Computed values

compound; space group; method; result
Sr8AsP3I4; R-3m; r²SCAN+rVV10; "field gradient Vzz (As) 3.61 ×10²¹ V/m²; field gradient's asymmetry (As) 0.00; quadrupole coupling size (As) 27.2 MHz; highest NQR line (As) 13.6 MHz; field gradient Vzz (P) 1.50 ×10²¹ V/m²; field gradient's asymmetry (P) 0.20"
strontium iron molybdenum oxide (Sr₄Fe₃MoO₁₂); P4/mmm; r²SCAN+U; "hole mass (in the ab plane) 3.1 m_e; hole mass (along c) 0.35 m_e"
La-Zn-Ga compound La₅ZnGa₄; P4/mmm; r²SCAN; "mean Bader basin volume (La) 24.9 Å³; mean Bader basin volume (Zn) 27.0 Å³; mean Bader basin volume (Ga) 29.1 Å³"
neodymium titanium oxide (Nd₃Ti₄O₁₂); Pnma; r²SCAN+U; net moment without 4f moments 0.00 μB per formula unit
Ba-Ag-Au compound Ba₃Ag₄Au₄; Immm; r²SCAN; "permittivity at 633 nm (ε1) -5.7; permittivity at 633 nm (ε2) 9.0"
tantalum rhodium germanide (TaRhGe); Pnma; r²SCAN; "elastic constant (C44) 101 GPa; elastic constant (C55) 112 GPa; elastic constant (C66) 137 GPa"
gold tin telluride (AuSnTe₃); P1̄; HSE06; calculated band gap 0.0 eV
SrCo₂As₂O₈; P1̄; r²SCAN+U; "elastic constant (C11) 164 GPa; elastic constant (C12) 60.1 GPa; elastic constant (C13) 64.0 GPa; elastic constant (C22) 73.5 GPa; elastic constant (C23) 53.9 GPa; elastic constant (C33) 125 GPa"